[GGA-PBEsol] BaMn2As2 (I4/mmm), +3% biaxial strain in the (110) plane: out-of-plane strain ε⊥ for the (110) orientation = -1.741 %
[GGA-PBEsol] tetragonal strontium lanthanum gallate (I4mm, #107), (110) biaxial strain, ε = +1.5%: out-of-plane strain ε⊥ for the (110) orientation = -1.206 %
[GGA-PBEsol] Hg2BrI (I4mm), +1% biaxial strain in the (110) plane: out-of-plane strain ε⊥ for the (110) orientation = -0.517 %
[GGA-PBE] K2NiF4-type CoLa₂O₄, (110) biaxial strain, ε = +1%: out-of-plane strain ε⊥ for the (110) orientation = -1.025 %
[GGA-PBEsol] tetragonal rutile vanadium dioxide, (110) biaxial strain, ε = -1.2%: out-of-plane strain ε⊥ for the (110) orientation = 0.449 %
[GGA-PBE] Pt2Si (I4/mmm), +0.8% biaxial strain in the (110) plane: out-of-plane strain ε⊥ for the (110) orientation = -0.444 %
[GGA-PBE] Sr2HfRuO6 (P4/mmm), -1.5% biaxial strain in the (110) plane: out-of-plane strain ε⊥ for the (110) orientation = 0.712 %
[GGA-PBEsol] α-cristobalite GeO2 (P41212), +1.6% biaxial strain in the (110) plane: out-of-plane strain ε⊥ for the (110) orientation = -0.956 %